Calculated properties

Within an independent-particle absorption spectrum (r2SCAN+U, shifted to HSE06's gap), cubic MgMo$_2$O$_4$ in Fd-3m, No. 227 (gap: HSE06, wavelength: 589, thickness: 500) is found to have a theoretical height of the onset of absorption above the band gap of 0.28 eV, a refractive index at 589 nm of 2.30 and a birefringence at 589 nm of 0.012. monoclinic Ga$_4$V$_2$O$_9$ in C2/m, No. 12 (gap: HSE06, wavelength: 589, thickness: 500) was studied in an independent-particle absorption spectrum (r2SCAN+U, shifted to HSE06's gap), where its theoretical height of the onset of absorption above the band gap equals 0.03 eV, its refractive index at 589 nm equals 1.96 and its birefringence at 589 nm equals 0.061.